Simulation summary

| Compound | Space group | Case | Theory | Theoretical width of the largest electronic gap close to E$_F$ [eV] | Theoretical energy separation between the highest filled and lowest empty states [eV] |
|---|---|---|---|---|---|
| Al$_2$InNP$_2$ | No. 119 | neutral interstitial Li, calculated in a cell of 30 atoms | HSE06 hybrid DFT | 0.838 | 0.000 |